{"compound": "scandium titanium nitride (Sc₂TiN₃)", "space_group": "C2/m", "system": "element: Ti", "method": "r2SCAN, harmonic", "square root of the one-axis MSD of titanium atoms at 298 K calculated with the r²SCAN functional [Å]": 0.059}